DFT results

Compound & Symmetry & Case & Functional & Remark & Result & measured \\
\hline
Nb-V-Au compound NbV$_{3}$Au$_{2}$ & P$\bar{1}$ & - & SevenNet-l3i5 (machine-learned potential) & - & elastic Debye temperature θ$_{D}$ 246.9 K & - \\
Cu & - & ε_[110] = -1%, uniaxial & r2SCAN+D3(BJ) & - & density of electronic states g(E) within roughly 0.2 eV on either side of the Fermi level 0.281 states/eV per atom; mean carrier speed at the Fermi energy 11.47 10⁵ m/s; ħω_p (directional average) 9.379 eV; orientationally averaged ρλ figure of merit 6.462 10⁻¹⁶ Ω m²; strain energy E$_{s}$ 0.580 meV atom⁻¹; uniaxial stress (tension positive) -1.651 GPa & unstrained Cu (Fm-3m): plasma energy = 8.76 eV (Drude fit to optical data) \\
Ba2LaRuO6 & R-3 & - & rSCAN & not the ground state; doubtful: it includes the strain energy of another functional's geometry & enthalpy of formation -2.69 eV per atom & - \\
In-Sn-Pb compound In$_{2}$SnPb & I$\bar{4}$m2 & ε_[010] = +2%, uniaxial & SOGGA & - & density of electronic states g(E) within roughly 0.2 eV on either side of the Fermi level 0.518 states/eV per atom; uniaxial stress (tension positive) 0.495 GPa & - \\
α-GeTe & R3m & -2.4% biaxial strain in the (10-10) plane & mBEEF & - & theoretical direct band gap 0.444 eV & - \\
Fe-Pd-Pt compound FePdPt$_{2}$ & P4/mmm & ε_[110] = -0.75%, uniaxial & HSE06 & - & magnetic moment 1.27 μB/atom & - \\
Ti-W compound Ti$_{2}$W$_{3}$ & R$\bar{3}$m & biaxially strained by +3% in the (0001) plane & r2SCAN & - & theoretical VBM–CBM gap 0.00 eV & - \\
barium iron lead selenide (Ba$_{3}$Fe$_{2}$PbSe$_{9}$) & P$\bar{3}$m1 & - & r2SCAN & - & elastic stiffness coefficient c$_{44}$ -8.94 GPa; largest atomic spin magnetic moment 3.308 μ_B & - \\
Mg2Si2P3Bi & C2 & - & r2SCAN+D4 & - & V/N 23.0 A^3/atom & - \\
HfAuIn & F-43m & +1% biaxial strain in the (001) plane & r2SCAN & - & D$_{calc}$ 12.17 g/cm3; average nearest-neighbor distance 2.790 angstrom; minimum distance from Au to its nearest neighbors 2.790 angstrom; distance from Au to its farthest first-shell neighbor 2.790 angstrom; out-of-plane strain normal to (001) -0.991 % & - \\
Cd4 Mg2 S3 Se3 & P3m1 & biaxially strained by +1% in the (0001) plane & PBEsol & - & theoretical VBM–CBM gap 1.05 eV & - \\
calcium lead selenide (CaPbSe$_{2}$) & R$\bar{3}$m & - & PET-MAD-S 1.6 (machine-learned potential) & - & VRH shear modulus G 30.67 GPa; VRH-averaged elastic modulus E 76.21 GPa; elastic stiffness coefficient c$_{11}$ 85.65 GPa; elastic stiffness coefficient c$_{12}$ 25.43 GPa; elastic stiffness coefficient c$_{13}$ 34.96 GPa; elastic stiffness coefficient c$_{33}$ 82.27 GPa & - \\
Li2MgH4 & I4/mmm & - & r2SCAN & - & theoretical VBM–CBM gap 2.96 eV & - \\
TaNb3 & P4/nmm & on the lattice of TaW3 & r2SCAN & - & density of electronic states g(E) within roughly 0.2 eV on either side of the Fermi level 1.293 states/eV per atom & - \\
As1 Ga2 In1 P2 & I$\bar{4}$m2 & - & BEEF-vdW & - & enthalpy of formation -0.31 eV per atom & - \\
Be1 O1 Te2 Zn2 & P6$_{3}$mc & - & LDA & - & theoretical VBM–CBM gap 0.00 eV & - \\
A15 Mo$_{3}$Sn & Pm$\bar{3}$n & - & r2SCAN & without LO-TO splitting & highest Γ-point phonon frequency 243 1/cm & - \\
Nb-Mo-In compound Nb$_{2}$MoIn$_{9}$ & Fmmm & - & PBEsol & - & K$_{0}$ 106 GPa & - \\
titanium niobium carbide (Ti$_{7}$NbC$_{4}$) & R3m & - & optB88-vdW & - & enthalpy of formation -0.70 eV per atom & - \\
Zr-Ga compound Zr$_{2}$Ga & I4/mcm & - & r2SCAN & - & D$_{calc}$ 6.857 g/cm3; average nearest-neighbor distance 2.826 angstrom; cell length a 6.701 angstrom; unit-cell edge length c 5.440 angstrom; average nearest-neighbor distance at the 10-coordinate Ga site 2.847 angstrom & a = 6.712, c = 5.443 Å (CuAl2 type) \\
As2 Nb1 Si2 Ti1 & P4mm & - & HSE06 & - & lowest ω$_{opt}$(Γ) (< 0 if imaginary) 118.8 1/cm & - \\
strontium tin fluoride (SrSnF$_{6}$) & P312 & - & LDA & - & direction-averaged optical dielectric constant 2.041; directionally averaged long-wavelength refractive index 1.429; birefringence n$_{∥}$ − n$_{⊥}$ relative to the optic axis 0.023 & - \\
beta-GaS & P6$_{3}$/mmc & ε_[0001] = -1.5%, uniaxial & r2SCAN+D3(BJ) & - & cell length a 3.581 angstrom; unit-cell edge length c 15.25 angstrom; D$_{calc}$ 3.990 g/cm3; average nearest-neighbor distance 2.326 angstrom; minimum distance from Ga to its nearest neighbors 2.326 angstrom; distance from Ga to its farthest first-shell neighbor 2.431 angstrom & unstrained GaS (GaS type, P63/mmc): a = 3.586 Å; unstrained GaS (P63/mmc): density = 3.86 g/cm³ (298 K) \\
MgLaNi2As2 & P-3m1 & - & PBEsol+DMFT & - & largest paramagnetic-state d-shell local moment at long times 0.077 μ_B; maximum instantaneous local moment of a d shell 0.940 μ_B; mass enhancement factor 1.256 & - \\
Al3InN4 & P-43m & - & r2SCAN & - & direction-averaged optical dielectric constant 4.882; directionally averaged long-wavelength refractive index 2.209; birefringence n$_{∥}$ − n$_{⊥}$ relative to the optic axis 0.000 & - \\
TaW2ReP4 & C2 & - & revTPSS & doubtful: it includes the strain energy of another functional's geometry & enthalpy of formation -0.49 eV per atom & - \\
Cd2 Hg2 S3 Te1 & Pc & - & PET-OMat-S (machine-learned potential) & - & enthalpy of formation -0.35 eV per atom & - \\
Ca-Pt-Al compound CaPt$_{3}$Al$_{2}$ & P6/mmm & - & MS-PBEl & - & V/N 17.6 A^3/atom & - \\
1T-VSe$_{2}$ & - & under biaxial strain of +1.6% in the (0001) plane, other dimensions fixed & rVV10 & without LO-TO splitting & highest Γ-point phonon frequency 291 1/cm & - \\
potassium strontium arsenide (KSrAs) & F$\bar{4}$3m & - & MS2 & - & electron effective mass m* 0.22 mₑ & - \\
S2 Se1 Te1 Zr2 & P3m1 & - & r2SCAN & doubtful: it includes the strain energy of another functional's geometry & enthalpy of formation -1.54 eV per atom & - \\
IrAsTe & Pmn21 & - & r2SCAN & - & V/N 20.7 A^3/atom & - \\